Calculated properties

Crystal, Symmetry, Functional, Mean Bader charge (Pb) [e], Mean Bader charge (Zr) [e], Mean Bader charge (O) [e]
tetragonal PbZrO₄, I4₁/a, DFT-r2SCAN, 2.15, 2.72, -1.22